Computed values

| Crystal | Symmetry | System | Theory | Result |
|---|---|---|---|---|
| Ga<sub>2</sub>Zn<sub>2</sub>Sc | I4/mmm | substitutional aluminum on the gallium site, 1 in 10 | r2SCAN+SOC | DOS within ~0.4 eV of E<sub>F</sub> 0.239 states/eV per atom |
| RhCo3Ni2Al6 | Fmmm | Ag substituting for Ni, 1 in 4 | LDA | DOS within ~0.4 eV of E<sub>F</sub> 0.590 states/eV per atom; total spin magnetic moment of the cell 0.037 μ_B; maximum site-projected spin moment 0.011 μ_B |
| monoclinic V<sub>6</sub>C<sub>5</sub> | C2/m | - | GGA-PBEsol | DOS within ~0.4 eV of E<sub>F</sub> 0.466 states/eV per atom |
| ordered Zr<sub>0.875</sub>Ti<sub>0.125</sub>N | P4/mmm | - | HSE06 | DOS within ~0.4 eV of E<sub>F</sub> 0.290 states/eV per atom |
| Ta3WCu4Al4 | Cm | neutral Ta vacancy (next to 5 Al, 7 Cu, 3 Ta and 1 W), 36-atom cell | OFR2 | DOS within ~0.4 eV of E<sub>F</sub> 0.470 states/eV per atom |
| Ni3In | Pm-3m | - | r²SCAN | DOS within ~0.4 eV of E<sub>F</sub> 0.725 states/eV per atom; spin polarization near the Fermi level -53.18 %; maximum site-projected spin moment 0.354 μ_B |
| Nb6Si3S3Te2Se | P31m | - | LDA | DOS within ~0.4 eV of E<sub>F</sub> 0.419 states/eV per atom |
| In<sub>6</sub>Ag<sub>2</sub>Au<sub>5</sub>Sb<sub>2</sub> | P1 | neutral gold vacancy (site 4 of 5), 30-atom cell | r2SCAN-L | DOS within ~0.4 eV of E<sub>F</sub> 0.332 states/eV per atom |
| Pd<sub>6</sub>ScLa | P4/mmm | substitutional gold on the palladium site (next to 8 Pd and 4 Sc), 1 in 24 | r²SCAN | DOS within ~0.4 eV of E<sub>F</sub> 0.324 states/eV per atom |
| InZn<sub>2</sub>Au<sub>2</sub> | P4/mbm | neutral indium-on-zinc antisite defect, 30-atom cell | r2SCAN+D3(BJ) | DOS within ~0.4 eV of E<sub>F</sub> 0.302 states/eV per atom |
| PtZn3 | C2/m | - | r²SCAN | DOS within ~0.4 eV of E<sub>F</sub> 0.273 states/eV per atom |
| Pd3Ag2Sn | P2/m | In substituting for Pd (next to 6 Ag, 4 Pd and 2 Sn), 1 in 12 | r²SCAN | DOS within ~0.4 eV of E<sub>F</sub> 0.344 states/eV per atom |
| AlCoIrTa | P4mm | - | vdW-DF-cx | DOS within ~0.4 eV of E<sub>F</sub> 0.640 states/eV per atom |
| InIr<sub>8</sub>La<sub>3</sub> | R3m | substitutional germanium on the indium site, 1 in 4 | MS-B86bl | DOS within ~0.4 eV of E<sub>F</sub> 0.875 states/eV per atom |
| Ba2SrReO6 | C2/m | neutral O interstitial, 30-atom cell | GGA-PBEsol | DOS within ~0.4 eV of E<sub>F</sub> 0.314 states/eV per atom |
| Ga<sub>3</sub>PdSc<sub>2</sub> | P6<sub>3</sub>/mmc | neutral hydrogen at an interstitial site, 36-atom cell | HSE06 | DOS within ~0.4 eV of E<sub>F</sub> 0.553 states/eV per atom |
| V2W5Mo5 | C2/m | - | r2SCAN+SOC | DOS within ~0.4 eV of E<sub>F</sub> 0.451 states/eV per atom |
| Hf3V8Mo | Cm | neutral Hf vacancy (next to 3 Hf, 1 Mo and 12 V), 36-atom cell | r2SCAN+SOC | DOS within ~0.4 eV of E<sub>F</sub> 1.304 states/eV per atom |
| Co<sub>4</sub>Hf<sub>3</sub>Ge<sub>2</sub>Si<sub>2</sub> | C2/m | - | BEEF-vdW | DOS within ~0.4 eV of E<sub>F</sub> 0.649 states/eV per atom |
| Pt2Al3 | P-3m1 | Zn substituting for Pt, 3.57% Zn | HSE06 | DOS within ~0.4 eV of E<sub>F</sub> 0.143 states/eV per atom |
| NiRh | I4<sub>1</sub>/amd | neutral hydrogen at an interstitial site, 36-atom cell | r2SCAN+SOC | DOS within ~0.4 eV of E<sub>F</sub> 1.513 states/eV per atom |
| NiPdSb | F-43m | substitutional lead on the antimony site, 1 in 8 | r²SCAN | DOS within ~0.4 eV of E<sub>F</sub> 0.651 states/eV per atom |
| CuAuCa<sub>2</sub> | P4/mmm | neutral gold vacancy, 32-atom cell | r2SCAN+SOC | DOS within ~0.4 eV of E<sub>F</sub> 0.609 states/eV per atom |
| ε-titanium monoxide | - | substitutional palladium on the titanium site (6-fold site), 1 in 18 | vdW-DF2 | DOS within ~0.4 eV of E<sub>F</sub> 0.305 states/eV per atom |